Simulation summary

Q: What does r²SCAN+rVV10 give for ScCrTaO7 (scandium chromium tantalum oxide) (space group C2/m)?
A: The density is 4.60 g/cm³, the energy above competing phases is 135 meV/atom and the cohesive energy is 6.29 eV/atom.